MnFeCoGe in #216 | PBE | density 8.67 g/cm³ | energy above competing phases 11 meV/atom | cohesive energy 4.55 eV/atom | states at Fermi level 0.56 per eV per atom
NbFe4Si2 in #136 | r2SCAN | density 6.93 g/cm³ | energy above competing phases 111 meV/atom | cohesive energy 5.16 eV/atom | states at Fermi level 0.70 per eV per atom
KCr2F6 in I-4m2 | r2SCAN+U+rVV10 | density 3.37 g/cm³ | energy above competing phases 25 meV/atom
MgMnPt2 in #139 | r2SCAN | density 12.87 g/cm³ | energy above competing phases 27 meV/atom | cohesive energy 4.88 eV/atom | states at Fermi level 0.19 per eV per atom
CrFeNi2 in I4/mmm | r2SCAN | density 8.19 g/cm³ | energy above competing phases 86 meV/atom | cohesive energy 4.37 eV/atom | states at Fermi level 0.45 per eV per atom
Heusler Co2TiGe, double counting: fixed, kelvin: 600 | PBEsol+DMFT at 600 K with a fixed double counting, paramagnetic | paramagnet's gap by DMFT 0.0 eV | mass enhancement by DMFT 1.9 | electronic heat capacity coefficient γ by DMFT, per formula unit 25.6 mJ/(mol K²) | paramagnet's largest lasting local moment along one axis by DMFT 0.5 μB | largest instantaneous local moment along one axis by DMFT 1.57 μB
ZrRhAs in F-43m | mBJ | calculated excess of the least direct gap over the band gap in mBJ 0.38 eV
NaCa2TiO4 in #65 | r2SCAN | volume 12.4 Å³ per atom
CaBi2Te2Se2 in #166 | rev-vdW-DF2 | net magnetic moment 0.00 μB per atom
CsSrBr2Cl in #63 | r2SCAN+rVV10 | net magnetic moment 0.00 μB per atom
Na5Co2H13 in #38 | PBE | volume 9.9 Å³ per atom
Na3LuSnO5 in C2/m | HSE06 | calculated band gap 4.47 eV